DFT results

[1-10]-axis Σ11 (332) symmetric tilt CSL boundary with nitrogen solute atoms in body-centred cubic molybdenum, interstitial site, solute coverage 1.07 atoms/nm² by r2SCAN + Landauer transport (remark: this method missed its lab check on pure metals' clean boundaries; may not be converged) => added area-specific resistance vs. the undoped boundary 0.019 fΩ m², AR 0.934 fΩ m², mean electron reflectance 52.9 %, Landauer conductance per unit area 0.5667 ×10¹⁵ S/m²
Ag on the Si site at the (110) twin boundary in MnP-type NiSi, 1.47 solute atoms/nm² by LAK + Landauer transport (remark: the same calculation in r2SCAN missed its lab check on pure metals' clean boundaries; may not be converged) => added area-specific resistance vs. the undoped boundary 0.19 fΩ m², AR 1.38 fΩ m², mean electron reflectance 45.2 %, Landauer conductance per unit area 0.3284 ×10¹⁵ S/m²
S guest atom in an interstitial hole of the asymmetric 70° (10 -6 -4 1)/(8 -6 -2 -9) grain boundary of A3 (hcp) Ru, site ranked 69 of 76 by stability with a machine-learned interatomic potential (1 = most stable), 0.99 solute atoms/nm² by PBEsol + Landauer transport (remark: the same calculation in r2SCAN missed its lab check on pure metals' clean boundaries) => added area-specific resistance vs. the undoped boundary 0.133 fΩ m², AR 0.895 fΩ m², average probability that an electron coming from the (10 -6 -4 1) grain is reflected 55.8 %, average probability that an electron coming from the (8 -6 -2 -9) grain is reflected 61.1 %, Landauer conductance per unit area 0.6527 ×10¹⁵ S/m²
Cu substituting for Al at the Σ9 (221)[1-10] symmetric tilt grain boundary in CsCl-type NiAl, 4.06 solute atoms per nm² by LAK + Landauer transport (remark: the same calculation in r2SCAN missed its lab check on pure metals' clean boundaries; a lower structure may exist; may not be converged) => added area-specific resistance vs. the undoped boundary -0.010 fΩ m², AR 1.17 fΩ m², mean electron reflectance 55.2 %, Landauer conductance per unit area 0.4732 ×10¹⁵ S/m²
Zn impurity in the coherent twin boundary (Σ3 [1-10](111) symmetric tilt) of FCC Cu, replacing Cu, 1.51 solute atoms per nm² by r2SCAN + Landauer transport (remark: this method missed its lab check on pure metals' clean boundaries; the solute hardly binds there; the solute's site lies off the boundary plane; may not be converged) => added area-specific resistance vs. the undoped boundary -0.0057 fΩ m², AR 0.0194 fΩ m², mean electron reflectance 2.12 %, Landauer conductance per unit area 1.092 ×10¹⁵ S/m²
F at the Σ3 (112)[1-10] symmetric tilt grain boundary in fcc Rh, substituting for Rh, 1.41 solute atoms per nm² by PBEsol + Landauer transport (remark: the same calculation in r2SCAN missed its lab check on pure metals' clean boundaries; may not be converged) => added area-specific resistance vs. the undoped boundary 0.057 fΩ m², AR 0.443 fΩ m², mean electron reflectance 50.4 %, Landauer conductance per unit area 1.139 ×10¹⁵ S/m²
substitutional Sn on the Ru site at the Σ5(310)[001] symmetric tilt grain boundary of CsCl-type RuAl, 3.55 solute atoms/nm² by LAK + Landauer transport (remark: the same calculation in r2SCAN missed its lab check on pure metals' clean boundaries; may not be converged) => added area-specific resistance vs. the undoped boundary 0.14 fΩ m², AR 2.71 fΩ m², mean electron reflectance 77.9 %, Landauer conductance per unit area 0.2879 ×10¹⁵ S/m²
P impurity in the coherent twin boundary (Σ3 [1-10](111) symmetric tilt) of FCC Ir, replacing Ir, 5.21 solute atoms per nm² by LAK + Landauer transport (remark: the same calculation in r2SCAN missed its lab check on pure metals' clean boundaries; may not be converged) => added area-specific resistance vs. the undoped boundary 0.511 fΩ m², AR 0.610 fΩ m², mean electron reflectance 53.2 %, Landauer conductance per unit area 0.8711 ×10¹⁵ S/m²